First-principles data

With TASK on r2SCAN+rVV10 geometries, we obtain for 2H-WS2 (P63/mmc) substitutionally doped with fluorine to 3.7×10²⁰ cm⁻³ (1% of the sulfur sites) (bulk layered material, dopants in the neutral charge state, periodically repeated, pristine-host r2SCAN+rVV10 cell, Cs (m) point symmetry at the dopant site, without SOC) (remark: not checked against measurements; another form is close in energy, and other methods may prefer it) a F character at the bottom of the conduction band of 1.4 % and a minority-spin CBM minus majority-spin CBM of -0.011 eV.